Computed values

Compound; Symmetry; Theory; Result
Sc2Pd8As; P4/mmm; DFT-r2SCAN; "plasma frequency 3.22 eV; root mean square (RMS) electron velocity on the Fermi surface 5.39 ×10⁵ m/s; ρ0λ product 29.3 ×10⁻¹⁶ Ω m²; lowest free-carrier plasma energy 2.23 eV; maximum plasma frequency 3.62 eV; ρλ along the most favorable axis 24.8 ×10⁻¹⁶ Ω m²"
C₁₄H₁₅N₃OS₂; P1̄; r2SCAN+rVV10; formation energy from the elements -0.1 eV/atom